tetragonal MgGeP₂ (110) with a rhombohedral RbHoO₂ (10-11) overlayer was studied in r2SCAN+rVV10, where its work of separation equals 1.15 J/m², its shortest distance across equals 1.90 Å and its interface dipole equals -4.49 eV.
hexagonal MoSe₂ (0001) with a hexagonal TlInS₂ (0001) overlayer was studied in r2SCAN+rVV10, where its work of separation equals 0.213 J/m², its shortest distance across equals 3.52 Å and its interface dipole equals -0.105 eV.
Within r2SCAN+rVV10, cubic YbHg (111) with a cubic ScB₁₂ (111) overlayer is found to have a work of separation of 3.41 J/m², a shortest distance across of 2.41 Å and a contact potential of 3.22 eV.
Within r2SCAN+rVV10, cubic RbMnF₃ (100) with a cubic CrN (100) overlayer is found to have a work of separation of 1.88 J/m², a shortest distance across of 2.07 Å and an interface dipole of 1.05 eV.
Within r2SCAN+rVV10, monoclinic Ba₂Bi₂O₅ (10-1) with a rhombohedral Sb₂Te₃ (0001) overlayer is found to have a work of separation of 0.294 J/m², a shortest distance across of 3.07 Å and an interface dipole of 0.578 eV.
Within r2SCAN+rVV10, I4/mcm Cr5B3(112) on Fm-3m TaN(100) is found to have a work of separation of 4.15 J/m², a shortest distance across of 1.96 Å and a contact potential of 2.00 eV.
rhombohedral BaSiF₆ (11-20) with a cubic LaSb (100) overlayer was studied in r2SCAN+rVV10 (remark: this method failed a lab check: work of separation), where its work of separation equals 0.393 J/m².
Within r2SCAN+rVV10, I4/mmm K2HgO2(001) on C2/m Ga2O3(100) is found to have a work of separation of 0.499 J/m², a shortest distance across of 1.89 Å and an interface dipole of -2.35 eV.
rhombohedral LaAlO₃ (0001) with a hexagonal CoSn (0001) overlayer was studied in r2SCAN+rVV10 (remark: this method failed a lab check: work of separation), where its work of separation equals 1.05 J/m².
Within r2SCAN+rVV10, InSe (0001) [P-6m2] with an orthorhombic NiGe (101) overlayer (remark: this method failed a lab check: work of separation) is found to have a work of separation of 0.678 J/m².
Within r2SCAN+rVV10, orthorhombic BaTiO₃ (010) with a cubic ZnSe (110) overlayer is found to have a work of separation of 1.04 J/m², a shortest distance across of 2.01 Å and an interface dipole of 1.83 eV.
Fm-3m TiN(100) on P63mc BeO(10-10) was studied in r2SCAN+rVV10 (remark: this method failed a lab check: work of separation), where its work of separation equals 0.839 J/m².
P63/mmc PtSb(10-11) on Fm-3m MnO(100) was studied in r2SCAN+rVV10 (remark: this method failed a lab check: work of separation), where its work of separation equals 1.20 J/m².
Pm-3m SrTl(110) on F-43m GaAs(110) was studied in r2SCAN+rVV10 (remark: this method failed a lab check: work of separation), where its work of separation equals 1.31 J/m².
Within r2SCAN+rVV10, hexagonal TiSe (10-10) with a cubic Pb (100) overlayer is found to have a work of separation of 0.858 J/m², a shortest distance across of 2.93 Å and a contact potential of -0.242 eV.
Within r2SCAN+rVV10, trigonal SrMg₂Bi₂ (0001) with a hexagonal MoS₂ (0001) overlayer is found to have a work of separation of 0.449 J/m², a shortest distance across of 2.78 Å and an interface dipole of 0.564 eV.